Simulation summary

* Si–Si bond scission in SiH3-SiH3 (Si cluster model) by aqueous OH⁻, 1 M etchant, 2 more waters treated explicitly, associative channel: B3LYP-D4/C-PCM (remark: this method missed its lab check) G(top) − G(bottom) at 25 °C for the two points that set the ωB97M-V barrier 45.9 kJ/mol
* Si-H bond of Si(SiH3)(OH)2-H, a cluster model of Si, cleaved in water by F⁻ with NH4⁺, associative mechanism, 3 additional explicit waters, preformed etchant complex at 1 mol/L: B3LYP-D4/C-PCM (remark: this method missed its lab check) G(top) − G(bottom) at 25 °C for the two points that set the ωB97M-V barrier 74.9 kJ/mol
* the aqueous cleavage of the Ge-Ge bond of Ge(OGeH3)3-GeH3 (a cluster model of germanium under its native oxide) by HF, 3 further explicit waters, etchant at 1 mol/L, associative path: B3LYP-D4/C-PCM (remark: this method missed its lab check; ωB97M-V's barriers for Ge and SiGe are far above those from measured etch rates) G(top) − G(bottom) at 25 °C for the two points that set the ωB97M-V barrier 166.3 kJ/mol
* acid hydrolysis of the W–N bond by aqueous H3O⁺ in the WO2(OH)-NHWO2OH cluster model of an oxidized tungsten nitride surface, reactants plus 3 explicit H2O, etchant conc. 1 M, hydrolysis route: B3LYP-D4/C-PCM (remark: this method missed its lab check; the metal has fewer neighbors than in many solids, so may react far more easily than its film; the metal may hold too few waters; ωB97M-V's barriers on metals are below measured ones; forms with a further bridge, which can be much lower, were left out) G(top) − G(bottom) at 25 °C for the two points that set the ωB97M-V barrier 34.3 kJ/mol
* Al–O bond-breaking step in the wet etching of Al2O3 (modeled by the Al(OH)2(H2O)-OAl(OH)2(H2O) cluster) by CH3COOH(aq), 3 added explicit waters, c(etchant) = 1 mol/L, via initial addition of the new group to the metal: B3LYP-D4/C-PCM (remark: this method missed its lab check; the metal has fewer neighbors than in many solids, so may react far more easily than its film; the metal may hold too few waters; ωB97M-V's barriers on metals are below measured ones; forms with a further bridge, which can be much lower, were left out) G(top) − G(bottom) at 25 °C for the two points that set the ωB97M-V barrier 53.1 kJ/mol
* the aqueous cleavage of the Si-H bond of Si(SiH3)3-H (a cluster model of silicon) by F⁻, 2 further explicit waters, etchant at 1 mol/L, associative path: B3LYP-D4/C-PCM (remark: this method missed its lab check) G(top) − G(bottom) at 25 °C for the two points that set the ωB97M-V barrier 114.8 kJ/mol